| crystal | symmetry | case | theory | result |
|---|---|---|---|---|
| La-Pd-Au-Sn compound LaPdAuSn2 | P4/nmm, No. 129 | - | GGA-PBEsol | average DOS within approximately ±0.2 eV of the Fermi level 0.402 states/eV per atom |
| Y-Ag-Zn compound Y4AgZn | P4/mmm, No. 123 | (110) surface plane, 5.0 Å film | HSE | average DOS within approximately ±0.2 eV of the Fermi level 0.841 states/eV per atom |
| silver copper sulfide (Ag4CuS2) | R-3m, No. 166 | (0001) surface plane, 14.2 Å film | DFT-LDA | average DOS within approximately ±0.2 eV of the Fermi level 0.410 states/eV per atom |
| W-Pt-Ni compound WPt2Ni2 | C2/m, No. 12 | - | r²SCAN+rVV10 | average DOS within approximately ±0.2 eV of the Fermi level 0.735 states/eV per atom |
| Mg3La3AuIn2 | P-62m | (10-10) surface, 13.3 Å film | HSE | average DOS within approximately ±0.2 eV of the Fermi level 0.809 states/eV per atom |
| V-Au compound VAu3 | P4/nmm, No. 129 | (001) surface plane, 13.3 Å film | HSE | average DOS within approximately ±0.2 eV of the Fermi level 0.491 states/eV per atom |
| Co-Ga-Al compound Co2GaAl | - | (110) film, about 8 Å thick, with Hf for the outermost Al | HSE | average DOS within approximately ±0.2 eV of the Fermi level 0.228 states/eV per atom |
| Co-Ni compound Co4Ni5 | I4/mmm, No. 139 | (100) surface plane, 11.0 Å film | DFT-LDA | average DOS within approximately ±0.2 eV of the Fermi level 1.244 states/eV per atom; spin polarisation near the Fermi level -71.08 %; largest atomic spin magnetic moment 1.856 μ_B |
| tungsten silicide (W3Si4) | I4/mmm, No. 139 | - | HSE | average DOS within approximately ±0.2 eV of the Fermi level 0.145 states/eV per atom |
| Pd-Ni compound PdNi5 | P-6m2, No. 187 | (11-20) surface plane, 3.8 Å film | vdW-DF-C09 | average DOS within approximately ±0.2 eV of the Fermi level 1.629 states/eV per atom; spin polarisation near the Fermi level -76.10 %; largest atomic spin magnetic moment 0.862 μ_B |
| Ca-La compound CaLa5 | P4/mmm, No. 123 | - | r²SCAN | average DOS within approximately ±0.2 eV of the Fermi level 1.482 states/eV per atom |
| magnesium silicide (Mg2Si) | P-62m, No. 189 | (10-10) surface plane, 18.2 Å film | rev-vdW-DF2 | average DOS within approximately ±0.2 eV of the Fermi level 0.228 states/eV per atom |